First-principles data

Crystal & Symmetry & System & measured & Method & Remark & Result \\
\hline
rhombohedral Pb4SSeTe2 & R3m & - & - & DFT-HSE06 & - & computed smallest direct gap 0.979 eV \\
Al3InSb2Bi2 & Fmm2 & - & - & DFT-r2SCAN & - & hole mass (harmonic mean over directions) 0.078 m_e; highest zone-centre vibration of the computed cell 314.6 cm⁻¹; energy of mixing from In2SbBi and Al2SbBi in the P-4m2 structure 3.881 meV/atom \\
monoclinic NbS4W & P2/m & - & - & HSE06+D3(BJ) & doubtful: the cell and its end members may not have kept one structure & energy of mixing from NbS2 and WS2 in the P-3m1 structure 0.565 meV/atom \\
tetragonal AgAu2Sn & I-4m2 & - & - & MACE-MPA-0 (machine-learned potential) & - & energy of formation -0.07 eV per atom \\
orthorhombic Ag4GaInZn2 & Cmmm & -0.75% [001] uniaxial strain & - & DFT-HSE06 & - & density of states within about 0.2 eV of the Fermi level 0.229 states/eV per atom \\
Na2PtI6 & R-3 & - & - & HSE06+D3(BJ) & without LO-TO splitting & top optical phonon 191 cm⁻¹ \\
orthorhombic Cu4LaSi4Sr & Cmmm & - & - & PET-OMAD-S (machine-learned potential) & - & energy of formation -0.51 eV per atom \\
rhombohedral vanadium aluminum carbide & R-3m & - & V2AlC (P63/mmc): density 4.81 g/cm³ (polycrystal) & DFT-r2SCAN & - & density 4.843 g/cm³; mean distance to the nearest neighbour 2.198 Å; lattice constant a 2.894 Å; lattice constant c 19.98 Å; shortest distance from V to another atom 2.002 Å \\